Pt4S3Se5, Bi incorporated on the Pt sublattice (site 4 of 4) in a sheet, 8.33% Bi doping / r2SCAN (remark: doubtful) / ionisation energy 5.16 eV
Hg3CdSn4Se8 in R3m / r²SCAN+D3(BJ) / formation enthalpy -0.25 eV per atom
SnZnSc in Pnma / PBEsol (remark: without LO-TO splitting) / ω_max(Γ) 222 cm⁻¹
Co3Hf2Ge, thin film exposing the (10-10) face, ~9 Å thick, indexed on the ordered crystal's axes, outermost Co replaced by Ni / PBEsol / D(E) averaged from about 0.2 eV below to about 0.2 eV above E_F 0.917 states/eV per atom
AlMo4Nb5 in P4/mmm, neutral Nb antisite on the Mo site (8-fold site), 40-atom supercell, elemental reference states / HSE06 (remark: doubtful: it includes the strain energy of another functional's geometry) / defect formation enthalpy ΔH_f 0.29 eV
dihafnium silicide in I4/mcm, Ni incorporated on the Hf sublattice, 25% Ni doping / HSE06 / D(E) averaged from about 0.4 eV below to about 0.4 eV above E_F 0.528 states/eV per atom
In6N3PAs2(10-10) in P31m, 5.8 Å thick film / r2SCAN / nearest-neighbor distance averaged over all atoms 2.234 angstrom / slab thickness d between the centres of the outermost atoms 4.858 angstrom / minimum distance between any two atoms 2.071 angstrom
Ga2SiO5 in Cmcm / r²SCAN+D4 / orientationally averaged electronic relative permittivity ε_r,∞ 3.445 / orientationally averaged refractive index in the long-wavelength limit 1.856